Calculations on As_S (next to 3 Mg and 3 Pb) in Mg2Pb3S3Se2 (C2/m, No. 12) (1 in 9) with GAM (remark: doubtful: the cells may differ in a second way, such as a distortion that only some of them made, so their differences needn't come from the stated change) yield a substitution energy of 2.0 eV.
Calculations on a potassium-on-rubidium substitution (8-fold site) in Rb3MgH5 (I4/mcm, no. 140) (sublattice concentration 1/12) with r²SCAN+rVV10 (remark: doubtful: it includes the strain energy of another functional's geometry) yield a substitution energy of 0.0 eV.
Calculations on Pt substituting for Ag in Ni3AgCu2Sn2 (P-4m2) (1 in 4) with r²SCAN+SOC yield a substitution energy of -1.2 eV.
With HSE06, we obtain for Pt_Pd in FeSi-type PdAl (1 in 16) a substitution energy of -0.4 eV.
With r²SCAN, we obtain for La_Ba in BaCa2Au2 (Cmc21, No. 36) (1 in 6) a substitution energy of 0.2 eV.
Calculations on S_Se in 2H-niobium(IV) selenide (P63/mmc, No. 194) (1 in 16) with LDA (remark: doubtful: it includes the strain energy of another functional's geometry) yield a substitution energy of -0.5 eV.
With r²SCAN, we obtain for P_Se (next to 1 Ta and 2 W) in Ta2NbWSe8 (Pmm2, No. 25) (1 in 16) (remark: doubtful: it includes the strain energy of another functional's geometry) a substitution energy of 1.3 eV.
Calculations on Hg substituting for In in Ca5In2 (C2/c) (1 in 8) with PET-OMat-S (machine-learned potential) yield a substitution energy of 0.1 eV.
With r²SCAN+D3(BJ)+SOC, we obtain for F_N in indium mononitride (1 in 18) (remark: doubtful: it includes the strain energy of another functional's geometry) a substitution energy of -1.6 eV.
With SevenNet-0 (machine-learned potential), we obtain for Al_In in U2Ni2In (P4/mbm, No. 127) (1 in 6) (remark: doubtful: it relaxed to a cell whose proportions differ from the given one's by over 8%) a substitution energy of -0.3 eV.
With SCAN+rVV10, we obtain for I_Te (site 3 of 3) in silicon monotelluride (P-3m1, No. 164) (1 in 24) a substitution energy of 0.3 eV.
Calculations on As_S (next to 1 Re and 2 W) in a sheet of TaWReS6 (1 in 30) with r²SCAN yield a substitution energy of 1.9 eV.
With HSE06, we obtain for Ag substituting for Sn in SnSb2Te4 (R-3m) (1 in 4) (remark: doubtful: it includes the strain energy of another functional's geometry) a substitution energy of 0.5 eV.
Calculations on Ga_Al (site 2 of 5) in Ti2NbAl9 (C2/m, No. 12) (1 in 27) with SCAN (remark: doubtful: it includes the strain energy of another functional's geometry) yield a substitution energy of -0.1 eV.
Calculations on Sc_Hf in Cs2Ag2HfSe4 (C222, No. 21) (1 in 4) with HSE06 (remark: doubtful: it includes the strain energy of another functional's geometry) yield a substitution energy of 1.1 eV.
With r²SCAN, we obtain for Si_C in CsAgC2 (P42/mmc, No. 131) (1 in 16) a substitution energy of 1.9 eV.
Calculations on Mn_Mg in MgLaAu4Zn2 (R-3m, No. 166) (1 in 4) with PBEsol yield a substitution energy of 1.3 eV.
Calculations on Al_Sn (next to 1 Pt and 1 Sn) in Sr3PtSn3 (P-1, No. 2) (1 in 12) with r²SCAN yield a substitution energy of 0.9 eV.
With optB88-vdW, we obtain for Ag_Po in Hg2PoTe (P4/mmm, No. 123) (1 in 8) (remark: doubtful: it includes the strain energy of another functional's geometry) a substitution energy of 0.3 eV.
With HSE06, we obtain for Al substituting for Zn in Be2ZnTe3 (Cc) (1 in 6) (remark: doubtful: it includes the strain energy of another functional's geometry) a substitution energy of 1.8 eV.
With r²SCAN, we obtain for Y_Mg (site 3 of 3) in Mg3Zn5O8 (R3m, No. 160) (1 in 9) a substitution energy of 0.0 eV.
Calculations on Ga_Si in CoPdSi (P4/nmm, No. 129) (1 in 8) with r²SCAN+rVV10 yield a substitution energy of 0.5 eV.
Calculations on Zn_Cd (site 1 of 8) in Cd4S3Se (R3m, No. 160) (1 in 24) with HSE06 yield a substitution energy of -0.2 eV.
With PBEsol, we obtain for Pt_Pd (site 2 of 3) in Ba2Pd4SbBi3 (C222, No. 21) (1 in 12) a substitution energy of 0.2 eV.
With HSE06, we obtain for Na_La (site 1 of 2) in C-type lanthanum(III) oxide (1 in 16) (remark: doubtful: it includes the strain energy of another functional's geometry) a substitution energy of 10.4 eV.
With rev-vdW-DF2, we obtain for Ba substituting for Cs in CsRb3Cu2P2 (Pm) (1 in 4) (remark: doubtful: it includes the strain energy of another functional's geometry) a substitution energy of 0.0 eV.
With LDA, we obtain for Hg_Au in LiAuP2 (C2/m, No. 12) (1 in 12) (remark: doubtful: it includes the strain energy of another functional's geometry) a substitution energy of 0.3 eV.
Calculations on Al_Cu in stannite CZGeSe (1 in 10) with r²SCAN-L (remark: doubtful: it includes the strain energy of another functional's geometry) yield a substitution energy of -0.2 eV.
Calculations on Ba_Rb in CsRbAuP (P21/m, No. 11) (1 in 8) with LDA (remark: doubtful: it includes the strain energy of another functional's geometry) yield a substitution energy of -0.3 eV.
Calculations on C_N in dititanium nitride (P-3m1, No. 164) (1 in 9) with SevenNet-l3i5 (machine-learned potential) yield a substitution energy of 1.7 eV.
Calculations on Cd_Al in LaAl2Ge2 (P-3m1, No. 164) (1 in 12) with SCAN (remark: doubtful: it includes the strain energy of another functional's geometry) yield a substitution energy of 0.0 eV.
With SevenNet-l3i5 (machine-learned potential), we obtain for P substituting for S in Mg2Zn2STe3 (Pm) (1 in 4) a substitution energy of 1.4 eV.